Within SevenNet-0 (machine-learned potential), KLaZr2O6 (potassium lanthanum zirconium oxide) (Pmm2) is found to have a formation energy of -3.18 eV per atom.

Within MACE-MPA-0 (machine-learned potential), Pb2SnHfO6 (P4/mmm) (remark: without LO-TO splitting) is found to have a top zone-centre optical mode of 753 cm-1.

Within DFT-r2SCAN, CaPtGa intermetallic (Pnma) (+2% strain along [100], no Poisson relaxation) is found to have an avg. NN distance rNN of 2.741 Å, a shortest Pt–neighbor distance in the first coordination shell of 2.606 Å and a maximum distance from Pt to its first-shell neighbors of 2.667 Å.

bcc Fe was studied in DFT (LDA), where its N(E) within ~0.2 eV of EF equals 0.901 states/eV per atom, its mean Fermi velocity ⟨vF⟩ equals 4.228 10⁵ m/s, its spin polarization near the Fermi level equals 45.55 %, its Voigt–Reuss–Hill shear modulus equals 106.1 GPa, its Hill Young's modulus EH equals 278.0 GPa and its single-crystal elastic constant C11 equals 346.9 GPa. In the lab, Fe (Im-3m) shows a shear modulus of 81.4 GPa (polycrystal, 293 K, soft), a Young's modulus of 210 GPa (α, 293 K) and a C11 of 237 GPa (α, bcc, single crystal, 298 K).

K2PbSnO3 (potassium lead tin oxide) (C2) was studied in PBE+D3(BJ), where its volume per atom equals 21.3 Å^3/atom.

Within PBE+D3(BJ), Sb2STe2 (R3m) ((0001)-plane biaxial strain: +0.5%) is found to have a volume per atom of 28.6 Å^3/atom.

AlB5Sb6 (Amm2) was studied in PET-MAD-S 1.6+D3(BJ) (machine-learned potential) (remark: without LO-TO splitting), where its top zone-centre optical mode equals 802 cm-1.

Within DFT-PBE, HfNbO4 (hafnium niobium oxide) (I4_1/amd) is found to have a volume per atom of 10.7 Å^3/atom.

Within DFT-PBE, Ga2AlP3 (Imm2) is found to have a density ρ of 3.437 g/cm^3, an avg. NN distance rNN of 2.382 Å, a cell length a of 3.897 Å, a cell parameter along the b axis of 11.68 Å, a c-axis lattice parameter of 5.503 Å and an average of the 4 shortest interatomic distances from the P site of 2.385 Å.

IrPtAl2 intermetallic (P4/mmm) ((001)-plane biaxial strain: +1%) was studied in DFT-PBE, where its volume per atom equals 14.4 Å^3/atom.

Within DFT-PBEsol, YSc2GaN4 (yttrium scandium gallium nitride) (P2/m) is found to have a formation energy of -1.45 eV per atom.

Within rev-vdW-DF2, O (P3_221) is found to have a theoretical Eg of 3.45 eV.